Computed values

DFT-r2SCAN gives Sr3Rh2Pd2As4 (P-3m1) a plasma energy of 4.44 eV, an rms Fermi velocity ⟨v_F²⟩^(1/2) of 6.18 ×10⁵ m/s, a ρλ of 17.1 ×10⁻¹⁶ Ω m², a min. plasma freq. of 0.34 eV, a ħω_p (max) of 5.43 eV and a ρ × λ (best axis) of 11.4 ×10⁻¹⁶ Ω m².

DFT-r2SCAN gives Sc3Zn2Al (P4/mmm) a reflectance at 450 nm of 50 %, a reflectance at 550 nm of 53 %, a reflectance at 633 nm of 57 % and a reflectance at 650 nm of 57 %.